Simulation summary

one Li atom on free-standing pristine graphene, at 4% biaxial tension, where it lands | r²SCAN+rVV10 (remark: the spin state depends on the k-mesh) | Hirshfeld magnetic moment of Li 0.00 μ_B | total magnetisation 0 μ_B
one Li atom adsorbed on 2% biaxially tensile-strained free-standing pristine monolayer 1H-MoS2, at the highest point of the minimum-energy path through the sheet | r²SCAN+rVV10 (remark: the spin state depends on the k-mesh; the saddle is unconfirmed) | Hirshfeld magnetic moment of Li 0.07 μ_B | total magnetisation 3 μ_B
one Li atom on free-standing monolayer 1T-ZrS2 with one S vacancy in the upper face, where it lands from above | r²SCAN+rVV10 (remark: the spin state depends on the k-mesh) | Hirshfeld magnetic moment of Li 0.00 μ_B | total magnetisation 1 μ_B
one Li atom on a free-standing pristine WS2 monolayer with the trigonal prismatic 1H structure, adatom at its binding site | r²SCAN+rVV10 (remark: the spin state depends on the k-mesh) | Hirshfeld magnetic moment of Li 0.00 μ_B | total magnetisation 1 μ_B
one Li atom on free-standing monolayer 1T-HfSe2 with one Se vacancy in the upper face, where it lands from above | r²SCAN+rVV10 (remark: the spin state depends on the k-mesh) | Hirshfeld magnetic moment of Li 0.00 μ_B | total magnetisation 1 μ_B